Computed values

When CsMn2AsS (P4/mmm) is calculated with r2SCAN+rVV10, the magnetization M is 0.0 μB/atom. When ordered BaMnAs<sub>0.5</sub>P<sub>1.5</sub> (No. 44) is calculated with DFT (r2SCAN), the magnetization M is 0.0 μB/atom. We ran DFT (r2SCAN) on LiAgCoF<sub>6</sub> (No. 15) and found that its magnetization M is 0.0 μB/atom. When Nb<sub>2</sub>VO<sub>6</sub> (No. 136) is calculated with r2SCAN+rVV10, the magnetization M is 0.0 μB/atom.